DFT results

| Formula | Space group | System | Method | Remark | Electron affinity χ [eV] |
|---|---|---|---|---|---|
| IrP3O9 | P-1 | (010) surface, ending in half a plane of O over half a plane of Ir, half a plane of O and O, from the bulk band edges | r²SCAN | - | 5.16 |
| orthorhombic SmBr₃(0 2 1) surface | Cmcm, #63 | top layer Br, then Sm, from the bulk band edges | r²SCAN+rVV10 | 4f levels left out | 4.22 |
| tetragonal ordered CdTe₀.₂₅Se₀.₅S₀.₂₅(0 0 1) surface | I4̄2m, #121 | top layer half a layer of Cd, then 2 Se, from the bulk band edges | r²SCAN+rVV10 | - | 4.53 |
| tetragonal YOF | P4/nmm | (101) surface, ending in F over O, from the bulk band edges | HSE | - | -0.89 |